When wolframite-type GaTaO4 in P2/c (temperature: 300, grain: 50, mass of: Ga, mass: 54.9) is calculated with Boltzmann equation in r²SCAN+U, with Ga's mass set to 54.9, the mean LTC at room temperature and 50 nm grain size from BTE calculations in r2SCAN with a Hubbard U correction after changing one element's atomic mass is 5.26 W/(m K).